Computed values

- PdAu2Sn4 (R-3m): HSE06 C33 121.8 GPa, C44 14.56 GPa, Poisson's ratio (Hill) 0.401, longitudinal sound velocity v_l (polycrystalline) 3.241 km s⁻¹, transverse acoustic velocity v_T in polycrystalline form 1.316 km s⁻¹, Θ_D (elastic) 156.1 K
- NbMo2C2 (R-3m): PBEsol C33 479.2 GPa, C44 96.53 GPa, ħω_p (directional average) 5.737 eV, free-carrier plasma energy in the ab plane 6.195 eV, Drude ħω_p (c-axis component) 4.690 eV, product of resistivity and electron mean free path, averaged over directions 8.484 10⁻¹⁶ Ω m²